DFT results

At the BLYP level, Ca2WO5 (space group C2) shows a computed band gap of 3.61 eV.
According to HSE06, a neutral In-on-La antisite (14-fold site) in La10In3Sb3 (space group P-62m) (32-atom cell, from the pure elements) (remark: doubtful: it includes the strain energy of another functional's geometry) has a formation energy of 0.67 eV.
According to SevenNet-0 (machine-learned potential), In₄CuMn₃ (space group I4/mmm) (remark: not the ground state) has a shear modulus (Hill average) of 22.12 GPa, a Young's modulus (Hill average) of 60.34 GPa, a highest zone-centre vibration of the computed cell of 199.6 cm⁻¹, an energy of mixing from MnIn and CuIn in the P4/mmm structure of 13.26 meV/atom, a Poisson's ratio (Hill average) of 0.364 and a longitudinal speed of sound in a polycrystal of 3.592 km/s.
At the rMS-RPBEl level, a neutral Vac_Zr center in Al₃VZr₂ (space group R-3m) (24 atoms per supercell) (remark: doubtful) shows a density of states within about 0.4 eV of the Fermi level of 0.671 states/eV per atom, a spin polarisation near the Fermi level of 3.43 %, a net spin moment of the cell of 3.328 μB and a largest spin moment on one atom of 1.466 μB.
At the r2SCAN level, CdZnMg₂S₄ (space group Cm) shows a bulk modulus of 64 GPa.
At the r2SCAN level, CaPdGa2Ge (space group I4mm) shows a volume of 19.1 Å³ per atom.
At the LDA level, a neutral Ta-on-Ni antisite in TaRhNi4 (space group F-43m) (24-atom cell) shows a density of states within about 0.4 eV of the Fermi level of 0.947 states/eV per atom.
At the PBEsol level, Y5PtS4 (space group I4/mmm) (remark: without LO-TO splitting) shows a highest zone-center phonon of 302 cm⁻¹.
According to PBEsol, TlHgCsCl₆ (space group P312) has an electron effective mass of 0.86 electron masses.
According to mBEEF, the (100) surface of Mg6AuZn (space group I4/mmm) (11.4 Å film) has a density of states within about 0.2 eV of the Fermi level of 0.398 states/eV per atom.
According to PBEsol, Pb₂Pd₃Se₂ (space group R-3m) has a density of states within about 0.4 eV of the Fermi level of 0.392 states/eV per atom.
According to LDA, LiAg4Zn4 (space group I4/mmm) (remark: doubtful: it includes the strain energy of another functional's geometry) has a formation energy of -0.10 eV per atom.